DFT results

- P6$_{3}$/mmc AgCoO$_{2}$(0001)/Pnnm FeP$_{2}$(001) heterojunction: r²SCAN+rVV10 with HSE06 band edges valence offset (film less substrate) -0.482 eV, conduction offset (film less substrate) 0.698 eV
- Cc Cu$_{2}$SiS$_{3}$(010)/F$\bar{4}$3m AlSb(110) heterojunction: r²SCAN+rVV10 with HSE06 band edges valence offset (film less substrate) -0.304 eV, conduction offset (film less substrate) 0.648 eV